Calculated properties

Fm-3m CaF2(111) on I41/amd TbPO4(110), fit 2 by r2SCAN+rVV10 with HSE06 band edges (remark: 4f levels left out) → valence offset (film less substrate) -2.29 eV, conduction offset (film less substrate) -0.707 eV
P4/nmm WO3(001)/R-3c LaAlO3(01-12) interface by r2SCAN+rVV10 → shortest distance across 1.91 Å
film of amorphous La0.5Y0.5O0.91N0.39 on 4H-SiC by dielectric-dependent PBE0 (remark: a learned potential made the glass) → calculated insulator gap 3.16 eV
Cmcm YGe(010) on R3m BaTiO3(11-20) by r2SCAN+rVV10 → shortest distance across 2.10 Å, interface dipole -1.00 eV
P-3m1 MgCl2(0001)/F-43m AlP(110) interface by r2SCAN+rVV10 → work of separation 0.155 J/m², shortest distance across 3.44 Å, interface dipole -0.0817 eV
Fm-3m Rh(100)/P63mc MoN(10-10) interface by r2SCAN+rVV10 → shortest distance across 1.97 Å
ErOs [No. 221] by PBEsol → density 16.08 g/cm³, energy above competing phases 242 meV/atom, states at Fermi level 1.20 per eV per atom
P4/nmm BaHI(001)/Fd-3m Si(111) stack by r2SCAN+rVV10 with HSE06 band edges → valence offset (film less substrate) -1.53 eV, conduction offset (film less substrate) 0.850 eV